First-principles data

r2SCAN+rVV10 run on polar orthorhombic (Pca21) HfO2 with Y on 6.25% of the cation sites and Nb on 6.25% of the cation sites, clamped to the polar phase's (001) plane at 0% biaxial strain, in its own lowest orientation, one quasi-random Hf28Y2Nb2O64 cell finished: average QTAIM atomic charge of Y = 2.25 e, average QTAIM atomic charge of Hf = 2.73 e, average QTAIM atomic charge of Nb = 2.88 e, average QTAIM atomic charge of O = -1.35 e